Computed values

According to a collision-limit estimate on ωB97M(2)//PBE0-D3(BJ), the gas-phase reaction MnCl(CO)5 → MnCl(CO)4 + CO (remark: not checked against measurements) has a log₁₀ of the upper-bound high-pressure-limit rate coefficient in s⁻¹ at 200 °C of 4.2, a log₁₀ of the upper-bound high-pressure-limit rate coefficient in s⁻¹ at 300 °C of 6.7 and a log₁₀ of the upper-bound high-pressure-limit rate coefficient in s⁻¹ at 400 °C of 8.4.
At the r2SCAN with semicore states level, a Zn atom (bonded to 4 O at 1.90 to 2.23 Å) in reduced-density amorphous InGaZnO4 (ρ = 5.24 g cm⁻³) (defect-free quenched configuration #4) (remark: such values missed their lab check; a learned potential made the glass) shows a ⁶⁷Zn quadrupole coupling constant (C_Q) of 36.5 MHz.
According to PBE0-D3(BJ)//ωB97X-D3(BJ), electron-impact ion-pair formation from gas-phase Co(CO) giving CO⁺ + Co⁻ (remark: not checked against measurements) has a thermochemical onset at 0 K of 14.19 eV.
According to rev-vdW-DF2//r2SCAN+rVV10, tetraisopropoxohafnium adsorbed on a full inhibitor layer of butanethiol (bound by BuSH → C4H9S* + ½ H2; 5.7 per nm²) on clean ruthenium (0001) surface (slab cell with a surface area of 1.57 nm²) (remark: not checked against measurements) has a molecular E_ads, negative for exothermic adsorption of -0.72 eV.
At the PBEsol on HSE06 geometries level, the fluorine-vacancy pair (F_{O}–V_{Al}) in α-Al2O3 (charge -1, spin 1/2, about C1 symmetry, nucleus: O with 4 Al at 1.86 to 2.08 Å, 2.3 Å from the atom with the most spin) shows an isotropic part of the ¹⁷O hyperfine tensor of -21.5 MHz, an electron–nuclear dipolar coupling constant T for ¹⁷O (A∥ = A_iso + 2T) of -21.0 MHz, a quadrupolar coupling constant χ of oxygen-17 of 3.03 MHz and a net unpaired spin inside the atomic Voronoi polyhedron of 0.128 electrons.
According to HSE06-D3(BJ)//r2SCAN+rVV10, the reaction CH3* + H* → CH4(g) (recombinative desorption) at the two atoms of one dimer (Si-CH3 and Si-H) on otherwise H-covered Si(001)-2×1 (2.36 nm² cell) (remark: not checked against measurements) has a ΔE to the non-interacting products (reaction energy) of 1.98 eV, a ΔE_r to the adsorbed product state, prior to desorption of 1.78 eV and an E_des (product) of 0.20 eV.
According to HSE06 on r2SCAN geometries, a Zn atom (bonded to 4 O at 1.93 to 2.00 Å) in amorphous InGaZnO_x (In/Ga/Zn molar ratio 2/1/2) (defect-free quenched configuration #2) (remark: such values missed their lab check; a learned potential made the glass) has a ⁶⁷Zn quadrupole coupling constant (C_Q) of -8.5 MHz.
According to transition-state theory on HSE06-D3(BJ)//r2SCAN+rVV10, the reaction [C2H3O2]* + Hf(NO3)4 → NO3* + [C2H3O2]Hf(NO3)3 at a full inhibitor layer of acetic acid (bound by AcOH + OH* → C2H3O2* + H2O; 3.4 per nm²) on a-SiO2 slab with 4.1 surface OH per nm² (1.45 nm² supercell, gas pressure 10 Pa) (remark: not checked against measurements; an unconfirmed saddle; one patch of a glass that a learned potential made; the slab has a lower form; with estimated vibrations) has a log10 of net reaction events per site per second at 150 °C, disregarding competing reactions of -12.3, a log10 of net reaction events per site per second at 250 °C, disregarding competing reactions of -10.7 and a log10 of net reaction events per site per second at 350 °C, disregarding competing reactions of -9.5.
At the a collision-limit estimate on ωB97M-V//PBE0-D3(BJ) level, the gas-phase reaction VO(OtBu)3 → VO(OtBu)2 + OtBu (remark: not checked against measurements; unsure, as CCSD(T) disagrees) shows a log₁₀ of the upper-bound high-pressure-limit rate coefficient in s⁻¹ at 200 °C of -16.1, a log₁₀ of the upper-bound high-pressure-limit rate coefficient in s⁻¹ at 300 °C of -9.4 and a log₁₀ of the upper-bound high-pressure-limit rate coefficient in s⁻¹ at 400 °C of -4.7.
At the r2SCAN+rVV10 level, CF2 adsorbed on bare Cu(100) (coverage 0.99 per nm², intact) (remark: this method missed its lab check) shows an adsorption energy, defined as E(adsorbate/surface) − E(surface) − E(free adsorbate) of -1.91 eV.
According to ωB97M-V/C-PCM//B3LYP-D4, the aqueous oxidation of the Ge-Ge bond of GeH(SiH3)2-GeH3 (a cluster model of SiGe) by peracetic acid (3 further explicit waters, etchant at 1 mol/L, one-step oxidation) (remark: this method missed its lab check) has a Gibbs free energy of the reactant complex relative to the separated reactants at 25 °C of 37.0 kJ mol⁻¹ and a relative Gibbs energy of the post-reaction complex (25 °C, separated reactants as zero) of -306.3 kJ mol⁻¹.
According to LC-ωPBE-D3(BJ)/SMD//B3LYP-D4 with no outer waters, the aqueous equilibrium [Cd(HO2)(H2O)5]⁺ + HO2⁻ ⇌ [Cd(HO2)2(H2O)4] + H2O (ligand, in any protonation state: peroxide) (remark: the same calculation in ωB97M-V/SMD missed its lab check; the method's mean absolute error on like measurements is 8.8 log units; a structure keeps a stray imaginary mode) has a log10 of the complex formation constant at 25 °C of 6.1.
At the DD-r2SCAN level, interstitial H in monoclinic HfO2 in P21/c (in its lowest form at each charge) (remark: not checked against measurements) shows a relaxation volume ΔV_rel of the -1 charge state, Fermi energy at the valence band edge of 4.3 Å³, a defect relaxation volume in charge state -1 at E_F = E_CBM of 3.1 Å³, a dE_f/dε_∥ ((001) biaxial strain, tension positive, charge state -1, E_F = E_VBM) of -85 meV/% and a dE_f/dε (uniaxial stress ∥ [100], tensile ε > 0, q = -1, E_F = E_VBM) of -94 meV/%.
At the r2SCAN-D4//ωB97X-D3(BJ) level, the electron-induced dipolar dissociation of gaseous NiPr into H⁻ and rearranged (CH3)2CN⁺ (parent molecule: isopropylnitrene) (remark: not checked against measurements) shows a thermochemical onset at 0 K of 6.87 eV.
At the rev-vdW-DF2 level, an ordered monolayer of the thiol C7H8S (R-SH → RS* + ½ H2, R = benzyl) on bare W(110) (4.04 molecules per nm², 2 per cell) (remark: not checked against measurements) shows a reaction energy per molecule relative to the uncoated surface and gas-phase molecules (negative = favorable) of -2.83 eV, a grafting energy per unit area from the vapour onto the ungrafted surface (negative = favourable) of -11.4 eV/nm² and a work function Φ of the uncoated substrate of 5.08 eV.
According to RPBE, bcc-Mo(001)/O/bcc-Mo(001) with an interfacial O areal density of 3.4 nm⁻² (stack order bottom → top, close-packed rows ∥) (remark: the same calculation in r2SCAN missed its lab check; an idealized interface) has a smallest work of separation among the possible fracture planes of 4.39 J m-2.